Calculated properties

- cubic AlCo$_{2}$Mn (space group Fm$\bar{3}$m), -0.8% (001) biaxial strain: r²SCAN-L volume per atom 11.3 Å^3/atom
- trigonal GeSi$_{10}$C (space group P3m1), -3% (0001) biaxial strain: LAK volume per atom 18.1 Å^3/atom
- rhombohedral NbLaCa$_{2}$O$_{6}$ (space group R3), -1% (0001) biaxial strain: DFT-LDA calculated direct gap E$_{g}$,dir 3.868 eV
- triclinic GaCl$_{2}$I (space group P$\bar{1}$): HSE06+D3 maximum first-shell bond length around gallium 2.136 Å